When Mg_i in zinc-blende AlP (charge +2) is calculated with HSE06, the distance from Mg to P (the 4 nearest P) is 2.42 Å, the stretching force constant between Mg and P (the 4 nearest P) is 5.4 eV/Å², the distance from Mg to Al (the 6 nearest Al) is 2.87 Å and the stretching force constant between Mg and Al (the 6 nearest Al) is 2.4 eV/Å².